Computed values

ScLiSTe in R-3m, no. 166 by TASK => hole mass (harmonic mean over directions) 1.062 m_e
Na2GeClBr3 in Immm by AM05 => hole mass (harmonic mean over directions) 0.151 m_e
SrMg2P2O8 in R-3, no. 148 by DFT-LDA => hole mass (harmonic mean over directions) 2.269 m_e
ordered In0.6Al0.4P0.4As0.6 in R3m, no. 160 by DFT-LDA (remark: doubtful: the gap is so narrow that the bands may be inverted) => hole mass (harmonic mean over directions) 0.089 m_e
Rb3ClBr2 in P-3m1 by PBEsol+SOC => hole mass (harmonic mean over directions) 1.662 m_e, shear modulus (Hill average) 7.37 GPa, Young's modulus (Hill average) 18.93 GPa, elastic constant C11 23.99 GPa, elastic constant C12 8.23 GPa
ordered Ba0.25Ca0.75Te in P4/mmm, no. 123 by GGA-PBEsol => hole mass (harmonic mean over directions) 0.317 m_e, shear modulus (Hill average) 22.03 GPa, Young's modulus (Hill average) 55.24 GPa, elastic constant C11 64.47 GPa, elastic constant C12 34.89 GPa
Ca2SnSiAs4 in I-4 by BEEF-vdW => hole mass (harmonic mean over directions) 0.329 m_e
HfZrTiS6 in Cm, no. 8 by mBEEF => hole mass (harmonic mean over directions) 0.781 m_e